Simulation summary

When NaPt3B (space group P6/mmm) is calculated with DFT (r2SCAN), the bulk modulus K is 173 GPa. When MnSiF6 (space group R-3) is calculated with r²SCAN+U, the bulk modulus K is 27 GPa. When Sc4MgCu5 (space group P4/mmm) is calculated with DFT (r2SCAN), the bulk modulus K is 89 GPa. When ScIn (space group P4/mmm) is calculated with DFT (r2SCAN), the bulk modulus K is 72 GPa. We ran DFT (r2SCAN) on Y4ZrN5 (space group I4/m) and found that its bulk modulus K is 187 GPa. When Sr2VO3(PO4) (space group Cm) is calculated with DFT (r2SCAN), the bulk modulus K is 71 GPa. When Zr5Pb3S (space group P63/mcm) is calculated with DFT (r2SCAN), the bulk modulus K is 114 GPa. When Rb3(B12H12)Br (space group R-3m) is calculated with DFT (r2SCAN), the bulk modulus K is 17 GPa. When Sr2Ca3Pd2 (space group C2/m) is calculated with DFT (r2SCAN), the bulk modulus K is 25 GPa. When filled skutterudite SrRu4P12 is calculated with DFT (r2SCAN), the bulk modulus K is 166 GPa. We ran DFT (r2SCAN) on SrSc4Pt5 (space group P4/mmm) and found that its bulk modulus K is 120 GPa. When DyNi2Ge2 (space group I4/mmm) is calculated with DFT (r2SCAN), the bulk modulus K is 132 GPa. We ran r²SCAN+rVV10 on C6N2Se2S2Cl2 (space group P21/c) and found that its bulk modulus K is 20 GPa. We ran DFT (r2SCAN) on Ti2FeRu (space group P4/mmm) and found that its bulk modulus K is 183 GPa. We ran DFT (r2SCAN) on Y2ZrO5 (space group Pnma) and found that its bulk modulus K is 187 GPa. When full-Heusler HfMnRh2 is calculated with DFT (r2SCAN), the bulk modulus K is 188 GPa. When Ti6WIr5 (space group Cmmm) is calculated with DFT (r2SCAN), the bulk modulus K is 239 GPa. We ran r²SCAN+rVV10 on Ag2CuTeSe4 (space group I-4) and found that its bulk modulus K is 52 GPa. We ran r²SCAN+U on MnNbO4 (space group C2/m) and found that its bulk modulus K is 146 GPa. We ran DFT (r2SCAN) on Ti6Sn2As (space group P-62m) and found that its bulk modulus K is 126 GPa. We ran DFT (r2SCAN) on MgHf3Ru4 (space group P4/mmm) and found that its bulk modulus K is 178 GPa. We ran r²SCAN+rVV10 on C12H22Si2 (space group P21/c) and found that its bulk modulus K is 9 GPa. We ran DFT (r2SCAN) on Pd6GaSn2 (space group P-62m) and found that its bulk modulus K is 145 GPa. When MnPd5 (space group P-62m) is calculated with DFT (r2SCAN), the bulk modulus K is 168 GPa.